Calculated properties

formula, space group, functional, refractive index in the long-wavelength limit, clamped-ion dielectric permittivity ε(∞), refractive index at 589 nm, long-wavelength birefringence, birefringence at 589 nm, Abbe number
C7H7N5S, C2/c, r²SCAN+rVV10 shifted to the HSE06 gap, 1.89, 3.58, 1.98, 0.540, 0.656, 12